Calculations on an Al atom (bonded to 4 O at 1.73 to 1.84 Å and 1 F at 2.10 Å; bonded to the added F; 2.8 Å into the amorphous Al2SiO5 from the interface at the Ga face (0001) of GaN) at a Ga dangling bond (backed by three N) with added F (charge 0; 0.2 Å into the GaN from the interface at the Ga face (0001) of GaN) in a stack of Al<sub>2</sub>SiO<sub>5</sub> on (0001)-oriented GaN with PBEsol ΔSCF on HSE06 geometries (remark: atoms' shifts narrowly missed their lab check; one small model of the interface; the frozen core made Al's shifts 12% off in test molecules) yield a core-level Al 2p binding-energy shift (relative to the same atom without the defect) of 0.06 eV, an initial-state part of the Al 2p shift (relative to the same atom without the defect) of 0.04 eV and a final-state (screening) part of the Al 2p shift (relative to the same atom without the defect) of 0.02 eV.